Compound; Symmetry; Case; Theory; Remark; ΔE_C (RPBE) [eV]
CdCu₄Ce; F4̄3m; (111) slab; RPBE; -; 2.61
Bi₁₇RhMg₁₈CaNa₁₇; Cm; (001) slab; RPBE; relaxed again to a volume 8% larger than its try's; 2.58